At the r2SCAN level, the Mn-Co-Rh compound MnCoRh2 [P4/mmm] shows an average Bader charge of Mn of 0.82 e, an average Bader charge of Co of 0.42 e and an average Bader charge of Rh of -0.62 e.
At the r2SCAN level, the Mg-Rh-Sn compound MgRh3Sn2 [Cmmm] shows a single-crystal elastic constant C11 of 233 GPa, a single-crystal elastic constant C12 of 112 GPa, a single-crystal elastic constant C13 of 137 GPa, a single-crystal elastic constant C22 of 237 GPa, a single-crystal elastic constant C23 of 140 GPa and a single-crystal elastic constant C33 of 219 GPa.
According to r2SCAN, the Tb-Zn compound TbZn3 [Pnma] has an absorption cross section per unit volume of a small sphere in water from 400 to 700 nm of 14 μm²/μm³ and an absorption cross section per unit volume of a small sphere in water from 700 to 1350 nm of 4.9 μm²/μm³.
According to r2SCAN, La3Cu2Al4 [C2/m] has an electric field gradient (EFG) Vzz at copper nuclei of 1.62 ×10²¹ V/m², a η of the EFG at Cu of 0.15, a Cu quadrupolar coupling constant CQ (absolute value) of 8.61 MHz and a max. NQR freq. (Cu) of 4.32 MHz.